DFT results

CrZn4 (I4/m) by r2SCAN => 3d-projected electron count per Cr site in the occupied bands 5.3, chromium 3d band centre (filled states only, Fermi level at zero) -2.04 eV, 3d-projected electron count per Zn site in the occupied bands 10, zinc 3d band centre (filled states only, Fermi level at zero) -7.76 eV